| Formula | System | Functional | Remark | Result |
|---|---|---|---|---|
| P-4m2 Si$_3$Ge with 3.8×10²⁰ N atoms/cm³ occupying 3.12% of the Ge positions | ordered alloy, periodic array of neutral dopants, at the undoped r2SCAN lattice, site symmetry m, no spin-orbit coupling | TASK on r²SCAN geometries | not checked against measurements; another form is close in energy, and other methods may prefer it | height of the conduction valley at 0.33 of the Γ-to-Z distance above the conduction band minimum in the pristine host 0.254 eV |
| P-4m2 Si$_3$Ge with 3.8×10²⁰ Bi atoms/cm³ occupying 3.12% of the Ge positions | ordered alloy, periodic array of neutral dopants, at the undoped r2SCAN lattice, no spin-orbit coupling | LAK on r²SCAN geometries | not checked against measurements | height of the conduction valley at 0.33 of the Γ-to-Z distance above the conduction band minimum in the pristine host 0.156 eV; Δ energy of the conduction valley 0.33 of the way from Γ to Z above the CBM, doped vs. undoped 0.102 eV |